{"compound": "SnV2(100)", "space_group": "I4/mmm, No. 139", "system": "6.5 Å thick film", "method": "mBEEF", "remark": "doubtful", "density of states within about 0.2 eV of the Fermi level [states/eV per atom]": 0.907}